According to DFT (PBEsol), AlN (P63mc) (wurtzite structure, under a constant hydrostatic pressure of 4 GPa, in tension along [0001], other stresses relaxed, stress and strain counted from the hydrostatic state) has a true tensile stress (at 15% tensile strain) of 44.6 GPa, a true tensile stress (at 17.5% tensile strain) of 46.2 GPa and a true tensile stress (at 20% tensile strain) of 44.7 GPa.